First-principles data

| crystal | space group | functional | result |
|---|---|---|---|
| B3V3N8 | P-6 | PBEsol | a 7.429 Å; c-axis lattice parameter 2.803 Å; mass density 3.684 g/cm3; average nearest-neighbor distance ⟨d$_{NN}$⟩ 1.631 Å |
| KCr3As5O19 | Cm | PBE+U | a 9.285 Å; lattice parameter b 14.51 Å; c-axis lattice parameter 6.480 Å; cell angle beta (conventional cell) 101.3 degrees |
| MgCd$_2$Zn$_5$Te$_8$ | P3m1, No. 156 | PBE | a 4.450 Å; c-axis lattice parameter 29.43 Å; mass density 5.254 g/cm3; average nearest-neighbor distance ⟨d$_{NN}$⟩ 2.709 Å |
| HgMnSSe | Cm, No. 8 | PBEsol | a 6.991 Å; lattice parameter b 4.131 Å; c-axis lattice parameter 6.749 Å; mass density 6.247 g/cm3; average nearest-neighbor distance ⟨d$_{NN}$⟩ 2.419 Å; cell angle beta (conventional cell) 91.00 degrees |